{"compound": "orthorhombic B7CSc4", "space_group": "Cmmm, orthorhombic", "system": "closely spaced dopants", "method": "SCAN", "density of states N(E) averaged over approximately E_F ± 0.4 eV [states/eV per atom]": 0.258}